Simulation summary

According to TPSS, ZrAuGe2 (space group P4/mmm) has a formation energy from the elements of -0.47 eV atom⁻¹.